Simulation summary

Fe2PdPt(111) surface (space group P4/mmm), slab: large by RPBE → RPBE ΔE_ads(*O) 0.03 eV
Tm2Re3Si4(100) surface (space group P21/c) by RPBE → RPBE ΔE_ads(*O) -2.08 eV, RPBE ΔE_ads(*C) 2.16 eV, RPBE adsorption energy of C relative to that of O 4.24 eV
Bi5NiPd10Te7(0001) surface (space group P3m1) by RPBE → RPBE ΔE_ads(*O) 1.60 eV, adsorption energy of OH calculated with the RPBE functional 0.99 eV, O adsorption energy minus OH adsorption energy (RPBE) 0.61 eV
Y2ZnAl3 (space group Fmmm) by RPBE → RPBE ΔE_ads(*O) -2.09 eV
Y2Pd3Hg5Te2(001) surface (space group Amm2), slab: large by RPBE → RPBE ΔE_ads(*O) 2.55 eV, adsorption energy of OOH calculated with the RPBE functional 4.23 eV, O adsorption energy minus OOH adsorption energy (RPBE) -1.68 eV
MnAuHg (space group P4mm), (001) surface by RPBE → RPBE ΔE_ads(*O) 1.59 eV
Li2Rh2Pt2GeSi (space group P-4m2), (112) surface by RPBE → RPBE ΔE_ads(*O) -0.11 eV, adsorption energy of CO calculated with the RPBE functional -1.58 eV, O adsorption energy minus CO adsorption energy (RPBE) 1.47 eV
La2Pb5Sn3(010) surface (space group Cmmm) by RPBE → RPBE ΔE_ads(*O) 0.51 eV
Fe2Pd5Pt2(001) surface (space group C2/m), slab: large by RPBE → RPBE ΔE_ads(*O) 1.75 eV
MgNi8Zn10Ga2Ge3 (space group Cm) by RPBE (remark: +0.18 eV on another face) → RPBE ΔE_ads(*O) -0.45 eV
PtZn2(311) surface (space group Cmmm), slab: large by RPBE → RPBE ΔE_ads(*O) 0.55 eV, adsorption energy of CO calculated with the RPBE functional -0.90 eV, O adsorption energy minus CO adsorption energy (RPBE) 1.45 eV
Pt5SnBi (space group I4/mmm), (001) surface by RPBE → RPBE ΔE_ads(*O) 1.79 eV, adsorption energy of OH calculated with the RPBE functional 0.75 eV, O adsorption energy minus OH adsorption energy (RPBE) 1.05 eV